r2SCAN meta-GGA run on CoHf₄Zn in P4/mmm, no. 123 finished: lattice constant a = 3.187 Å, lattice constant c = 11.02 Å, density = 12.44 g/cm³, mean distance to the nearest neighbour = 2.831 Å, mean distance from Co to its 8 nearest neighbours = 2.769 Å
vdW-DF-cx run on LaIrRhAs2 in P4/nmm, (100) surface, 8.6 Å film finished: work function = 4.11 eV
HSE06 hybrid DFT run on S₆Se₄Sn₅, Cl_S center (site 2 of 3) in a sheet, on 1 of 12 sublattice sites (remark: doubtful) finished: work function = 4.88 eV
HSE06 hybrid DFT run on LaO₄Sb in C2/c, no. 15, Ba_La center, on 1 of 8 sublattice sites finished: substitution energy = 5.17 eV
r2SCAN meta-GGA run on gamma2-Mn5Al8 in R3m, Pd substituting for Mn (next to 6 Al and 6 Mn), 1 in 10 finished: substitution energy = -1.09 eV
DFT (PBEsol) run on Ce3In2 in Immm finished: energy of formation = -0.21 eV per atom
r2SCAN meta-GGA run on Al₃Ca₃IrSi₂ in P6̄2m, no. 189 finished: volume = 19.8 Å³ per atom
rev-vdW-DF2 run on L12 Co₃V, Pt_V center, on 1 of 8 sublattice sites finished: density of states within about 0.4 eV of the Fermi level = 1.195 states/eV per atom
DFT (PBEsol) run on CaCo₂GeSi in I4mm, no. 107, Zn_Si center, on 1 of 5 sublattice sites finished: density of states within about 0.4 eV of the Fermi level = 0.548 states/eV per atom
HSE03 run on Nb3W4Mo in P4/mmm, neutral Nb vacancy (site 2 of 2), 32-atom cell finished: density of states within about 0.4 eV of the Fermi level = 0.546 states/eV per atom
DFT (PBEsol) run on Ag2ZnAsS4 in I-4, neutral Ag-on-As antisite, 32-atom cell, from the pure elements finished: defect formation energy = 0.36 eV
HSE06 hybrid DFT run on Fr4OCl2, (100) film, about 14 Å thick (on the ordered crystal's own axes) finished: electron affinity = 1.37 eV